DFT results

Calculations on Ba3SrLa4V8O24 (P4/mmm) with r2SCAN yield a net magnetization of 0.00 μB per atom.

Calculations on SrC3 (strontium carbide) (P-1) with r2SCAN+rVV10 yield a net magnetization of 0.00 μB per atom.